First-principles data

formula	symmetry	system	theory	(0/+1) thermodynamic transition level above the valence band edge [eV]	(0/+1) thermodynamic transition level below the conduction band edge [eV]
CdAlSbS	R3m	Si replacing Al	DD-RSH-CAM	1.23	0.02